Calculated properties

| formula | space group | method | result |
|---|---|---|---|
| LaPdRhY | Amm2 | r2SCAN | mean imaginary dielectric constant ε₂ due to interband transitions at wavelengths of 800 to 2500 nm 28 |
| AgRu$_4$Y$_5$ | P4/mmm | r2SCAN | DOS at the Fermi level 0.47 per eV per atom |
| CaGa$_2$Pt | Cmcm | r2SCAN | C$_{44}$ 34.5 GPa; C$_{55}$ 64.7 GPa; C$_{66}$ 27.9 GPa |
| CeCsS$_4$Ti | P2$_1$/m | r2SCAN+rVV10 shifted to the HSE06 gap | long-wavelength refractive index 2.09; electronic contribution to the dielectric constant 4.35; n(589 nm) 2.16; long-wavelength birefringence 0.108; double refraction for 589 nm light 0.135; V-number 21 |
| MnNb$_2$Rh$_9$ | P4/mmm | r2SCAN | magnetization 0.24 T; Fermi-level spin polarization 24 % |
| BrCsI$_2$Pb | I4/mcm | r2SCAN+rVV10 | electron DOS effective mass 0.79 m₀; electron effective density of states (Nc) at 300 K 1.8e+19 cm⁻³; spacing of the two lowest CBs 0.00 eV; effective mass (holes) 0.21 m₀; m*$_{DOS}$,h 0.20 m₀; effective valence band density of states (300 K) 2.2e+18 cm⁻³ |
| Ba$_2$GdO$_6$Pa | Fm$\bar{3}$m | HSE06 | theoretical smallest direct gap 5.35 eV; theoretical band gap in the presence of spin-orbit coupling 5.02 eV |
| Ba2MnScSe5 | Cmc21 | r2SCAN+rVV10 | principal EFG component V$_{zz}$ at the Mn site 1.08 ×10²¹ V/m²; Mn quadrupolar asymmetry parameter η$_Q$ 0.37; magnitude of e²qQ/h at the Mn site 8.59 MHz; max. NQR freq. (Mn) 2.51 MHz; principal EFG component V$_{zz}$ at the Sc site 1.43 ×10²¹ V/m²; Sc quadrupolar asymmetry parameter η$_Q$ 0.77 |
| Ca$_3$P$_4$Si$_2$ | P2$_1$/c | r2SCAN | Si 3p electron count per atom (filled states) 2.5; P 3p electron count per atom (filled states) 4.4; barycentre of the filled part of the P 3p band referenced to the valence band edge E$_v$ -2.21 eV |
| GeTi | Pnma | r2SCAN | imaginary part of the dielectric constant due to interband transitions at 0.5 eV 72; imaginary part of the dielectric constant due to interband transitions at 0.75 eV 50; imaginary part of the dielectric constant due to interband transitions at 1 eV 37; imaginary part of the dielectric constant due to interband transitions at 1.25 eV 32; imaginary part of the dielectric constant due to interband transitions at 1.5 eV 23; imaginary part of the dielectric constant due to interband transitions at 2 eV 18 |
| Fe$_3$PdPt$_{12}$ | P4/mmm | r2SCAN | average Bader volume of Fe 9.5 Å^3; average Bader volume of Pd 13.7 Å^3; average Bader volume of Pt 16.2 Å^3 |
| Mo$_2$RuTe$_4$ | P1 | HSE06 | theoretical VBM–CBM gap 0.53 eV |